Calculated properties

| compound | space group | case | method | result |
|---|---|---|---|---|
| Co2CuAl4 | R-3m | - | MACE-MPA-0 (machine-learned potential) | shear modulus (Hill average) 67.93 GPa; Young's modulus (Hill average) 175.8 GPa; elastic constant C11 254.6 GPa; elastic constant C12 100.6 GPa; elastic constant C13 81.64 GPa; elastic constant C33 247.0 GPa |
| YSc2GaN4 | P1 | P1 chemical order, 54% hetero-pairs | MACE-MPA-0 (machine-learned potential) | bulk modulus 156 GPa |